We ran LDA on Al3GaSbAs3 (R3m, no. 160) (remark: doubtful: it includes the strain energy of another functional's geometry) and found that its ΔH_mix relative to Al4SbAs3 (P-43m) and Ga4SbAs3 (P-43m) is 3.306 meV per atom.